According to r2SCAN molecular dynamics, one impact of a neutral 25 eV Ne atom on a-Si3N4 with F and NH (rearranged structure) (θ = 0°, impact point 0.1 Å from the uppermost Si atom, impact parameter 0.69 Å to an F at +0.6 Å and 0.10 Å to an Si at −0.8 Å relative to the top, Ts = 0 K) (remark: one trajectory, not a mean; a learned potential made the glass) has a max. Ne depth relative to the highest host atom (positive below, negative above) of -0.65 angstrom, a r_min(projectile–F) over the trajectory of 1.34 angstrom, a r_min(projectile–N) over the trajectory of 1.78 angstrom, a r_min(projectile–Si) over the trajectory of 2.07 angstrom, a maximum recoil energy Er,max of Si slab atoms of 1.09 eV and a maximum recoil energy Er,max of N slab atoms of 1.15 eV.